TiN in Fm-3m, F migration by the interstitial mechanism, under 1 bar each of HF and H2, as if the solution stayed dilute and no compound formed
functional: RPBE + harmonic transition-state theory on rescaled r²SCAN geometries and vibrations
remark: not checked against measurements
log₁₀[Φ/(atoms m⁻¹ s⁻¹)] at 100 °C: -68.3
log₁₀[Φ/(atoms m⁻¹ s⁻¹)] at 400 °C: -29.9
log₁₀[Φ/(atoms m⁻¹ s⁻¹)] at 800 °C: -12.0

the gas-phase dissociative electron attachment e⁻ + MoCl2(CO) → MoCl2⁻ + CO
functional: B2GP-PLYP-D3(BJ)//ωB97X-D3(BJ)
remark: not checked against measurements; a ground state's spin is unsure
thermochemical onset at 0 K: -1.28 eV